Calculated properties

crystal & symmetry & case & functional & remark & defect formation energy [eV] \\
\hline
TiMo2Si2C5 & R3m, No. 160 & neutral vacancy on the Si sublattice (site 1 of 2), vs. pure elements, 40 atoms/cell & GAM & doubtful: it includes the strain energy of another functional's geometry & 4.92 \\
In7AsSb6 & I-4m2, No. 119 & neutral antisite As on the In sublattice (site 2 of 4), vs. pure elements, 28 atoms/cell & SG4 & doubtful: it includes the strain energy of another functional's geometry & 1.30 \\
La3IrPd2Sn3 & P-62m & neutral Pd-on-La antisite, 27-atom cell, from the pure elements & r2SCAN-L & doubtful: it includes the strain energy of another functional's geometry & 2.69 \\
In7AlP8 & Fmm2 & neutral O interstitial, 32-atom cell, from the pure elements & AM05 & doubtful: it includes the strain energy of another functional's geometry & -1.95 \\
La2Ir3Ga & R-3m, No. 166 & neutral antisite Ga on the Ir sublattice, vs. pure elements, 24 atoms/cell & r2SCAN meta-GGA & - & 0.60 \\
GaSe & - & neutral Ga vacancy in a sheet, 36-atom cell, Ga-rich & PET-OMat-S (machine-learned potential) & - & 2.26 \\
Sr3Ga3Al2 & P21/m & neutral Sr vacancy (15-fold site), 32-atom cell, from the pure elements & BEEF-vdW & doubtful: it includes the strain energy of another functional's geometry & 1.91 \\
Cu8In3Sn & Cm & neutral In vacancy (next to 12 Cu and 4 In), 36-atom cell, from the pure elements & SG4 & doubtful: it includes the strain energy of another functional's geometry & 1.03 \\